r²SCAN gives the gamma-CuTi-type ZrAg(001) surface (t_film = 19.6 Å) a work function of 4.03 eV.
revPBE gives a film, in (100) orientation, of tungsten phosphide (WP) (thickness ~11 Å, Sb replacing the outermost P atoms) a work function of 4.58 eV.
r2SCAN+rVV10 gives the B1 Pd3(001) surface (Pnma) (t_film = 9.7 Å) a work function of 5.01 eV.
revPBE gives the body-centered cubic molybdenum(111) surface (t_film = 5.5 Å) a work function of 3.34 eV. When the (111) surface of Mo (Im-3m) is measured, the work function is 4.3 eV (single crystal, (111) face, thermionic emission).
r²SCAN gives a (001)-oriented surface of molybdenum dioxide (MoO₂) (Fd3̄m) (t_film = 4.1 Å) a work function of 5.04 eV. Experimentally, MoO2 (P21/c) has a work function of 5.9 eV (photoemission spectroscopy).
LDA gives an ultrathin sheet of Mo1 Te4 W1 (Pmn2₁) (1-layer-thick film) a work function of 4.71 eV.
r²SCAN predicts that the (010) surface of W3Ge2Si4 (C2/m) (4.6 Å film) has a work function of 4.60 eV.
PBEsol+U gives the half-Heusler niobium iron antimonide(110) surface (t_film = 12.6 Å) (remark: doubtful) a work function of 4.21 eV.
revPBE predicts that the Ag1 Au1 Sn1(100) surface (I4mm) (t_film = 5.5 Å) has a work function of 3.92 eV.
optB88-vdW gives the Ni1 Pt1 Ru2(110) surface (Pmmm) (t_film = 6.5 Å) a work function of 5.23 eV.
r²SCAN gives the (100) surface of YAlSi (Cmcm) (6.0 Å film) a work function of 3.46 eV.
GGA-PBEsol predicts that the hexagonal close-packed aluminum(101̄0) surface (t_film = 9.8 Å) has a work function of 4.17 eV. Experiment gives Al (Fm-3m) a work function of 4.25 eV.